Cu on Zn's site next to interstitial H in wurtzite ZnO (space group P63mc) (charge +1, spin 1/2, about Cs symmetry, nucleus: Zn with 4 O at 1.96 to 1.98 Å, 3.37 Å from the atom with the most spin, mean of 2 alike) was studied in HSE (remark: the isotropic part lacks core polarization), where its ⁶⁷Zn A-tensor principal value closest to zero equals -1.21 MHz, its principal component of A(⁶⁷Zn) with the second-largest absolute value equals -1.77 MHz and its largest-magnitude principal value of the ⁶⁷Zn hyperfine tensor equals -2.07 MHz. Mo3Al8 (space group C2/m) was studied in r2SCAN+rVV10//rev-vdW-DF2 (remark: not checked against measurements), where its ΔGf(200 °C), harmonic approximation equals -0.335 eV atom⁻¹, its ΔGf(300 °C), harmonic approximation equals -0.329 eV atom⁻¹ and its ΔGf(400 °C), harmonic approximation equals -0.323 eV atom⁻¹. SiH₃SiHSiH₃ on CH₂CHCH₂-covered, Si-terminated CoSi₂(111) (CH₂CHCH₂ coverage 6.3 nm⁻²) (1.12 nm² of surface per periodic cell) was studied in optB88-vdW//rev-vdW-DF2 (remark: the same calculation in rev-vdW-DF2 missed its lab check on clean surfaces; the surface itself rearranges; an adsorbed state may be short-lived; the search may have missed a lower arrangement of the layer), where its ΔEf [SiH₄(g)/H₂(g) reference] equals 0.94 eV. The Holt IDB on the (10-10) plane of indium monophosphide (InP) (space group P6₃mc, No. 186) (with a lateral rigid-body shift off the ideal structure, periodically repeated every 29 Å) was studied in TASK on r2SCAN geometries (remark: not checked against measurements), where its computed bandgap narrowing equals 0.485 eV, its valence-band offset relative to the perfect crystal (positive when the edge is higher) equals 0.356 eV and its CBM shift relative to the perfect crystal equals -0.129 eV.